We ran rev-vdW-DF2//r2SCAN+rVV10 on the reaction O-H* + Si2Cl6 → O-Si(SiCl3)Cl2* + HCl (first ligand exchange; SiCl3 = trichlorosilyl) on OH-terminated amorphous SiO2 (4.1 OH/nm²) (1.45 nm² surface cell) (remark: not checked against measurements; one patch of a glass that a learned potential made) and found that its adsorption energy before reaction (negative if bound) is -0.70 eV, its reaction energy (from the separated reactants to the separated products) is -0.49 eV, its reaction energy (from the separated reactants to the separated products, at the best site found) is -0.60 eV, its reaction energy (from the separated reactants to the adsorbed products, before desorption) is -0.86 eV and its desorption energy of the gaseous product is 0.37 eV.
We ran RPBE//r2SCAN+rVV10 on the reaction SiH3Cl(g) → SiH3* + Cl* (dissociative adsorption) at the two atoms of one dimer (bare Si and bare Si) on H/Si(001)-(2×1), H-covered everywhere but the reaction site (2.36 nm² surface cell) (remark: not checked against measurements) and found that its adsorption energy before reaction (negative if bound) is 0.33 eV and its reaction energy (from the separated reactants to the product) is -1.81 eV.
We ran r2SCAN+rVV10 on the reaction GeH2(g) + Cl* → GeH2Cl* (insertion in a surface bond) at a surface Ge atom next to Si on Cl-covered Si(001)-2×1 (2.36 nm² surface cell) (remark: not checked against measurements) and found that its adsorption energy before reaction (negative if bound) is -0.60 eV and its reaction energy (from the separated reactants to the product) is -2.24 eV.